Computed values

Crystal, Case, Functional, Remark, Result
"Ge(SiH₃)₃-SiH₃ + HF₂⁻ + NH₄⁺ reaction (aqueous, Ge-Si cleavage, SiGe cluster model)", "3 further explicit waters, etchant at 1 mol/L, its parts already together, direct path with no adduct", PBE0-D3(BJ)/SMD//B3LYP-D4, this method missed its lab check, "Gibbs energy of the reactant complex relative to the separated reactants (25 °C) 27.2 kJ/mol; Gibbs energy of the transition state relative to the separated reactants (Ge-F forms, Si-F forms, Ge-Si breaks and H transfer, 25 °C) 191.2 kJ/mol; Gibbs energy of the product complex relative to the separated reactants (25 °C) 61.6 kJ/mol"
cleavage of the Ge–Ge bond in Ge(GeH₃)(OH)₂-GeH₃ (Ge cluster model) by HF in aqueous solution, "4 further explicit waters, etchant at 1 mol/L, associative path", LC-ωPBE-D3(BJ)/SMD//B3LYP-D4, this method missed its lab check, "Gibbs energy of the reactant complex relative to the separated reactants (25 °C) 20.4 kJ/mol; Gibbs energy of the first intermediate relative to the separated reactants (adduct, 25 °C) 54.5 kJ/mol; Gibbs energy of the second transition state relative to the separated reactants (Ge-Ge breaks, 25 °C) 150.2 kJ/mol; Gibbs energy of the second intermediate relative to the separated reactants (with the bond broken and a new group on the center, 25 °C) 143.5 kJ/mol; Gibbs energy of the product complex relative to the separated reactants (25 °C) 4.8 kJ/mol"